First-principles data

tetragonal ordered Zr₀.₅Ti₀.₅AgIn (P-4m2) | DFT-r2SCAN | highest Γ-point phonon frequency of the simulation cell 209.7 cm^-1 | enthalpy of mixing ΔH_mix from the F-43m end members ZrAgIn and TiAgIn 10.13 meV atom⁻¹
Au3VS3Se (R3m) | MACE-MPA-0 (machine-learned potential) | E_f -0.24 eV per atom
tetragonal ZrMoN (P4/nmm), at 8 GPa | optB88-vdW | DOS within ~0.2 eV of EF 0.419 states/eV per atom
tetragonal PbZnTe₂ (P-4m2) | DFT-PBEsol | lowest Γ-point phonon frequency excluding acoustic modes (imaginary reported as negative) -25.61 cm^-1